Compound & Space group & Method & Result \\
\hline
CuHo2Sb4 & P42/nmc & DFT-PBEsol & ΔE(f → empty bands) in the Hubbard-I limit 5.8 eV \\
TiZr11O24 & P1 & DFT (r2SCAN) & E_form -3.68 eV atom⁻¹ \\